We ran LAK on r2SCAN geometries on an O atom (bonded to 1 In, 1 Ga and 2 Zn; 2.57 Å from the defect) at interstitial H (charge -1; as H on metal; nearest metals Ga at 1.5 Å, Zn at 2.7 Å, Ga at 2.8 Å, Ga at 3.0 Å and In at 3.0 Å) in low-density a-InGaZnO4 model with ρ = 5.24 g·cm⁻³ (remark: such values missed their lab check; a learned potential made the glass; usually not the lowest form at this charge) and found that its quadrupole coupling C_Q of ¹⁷O is -3.73 MHz.